Simulation summary

Formula; Symmetry; Functional; Refractive index at 589 nm (across c); Refractive index at 589 nm (along c)
Sr4GeTe5; I4; r²SCAN+rVV10 shifted to the HSE06 gap; 2.97; 2.82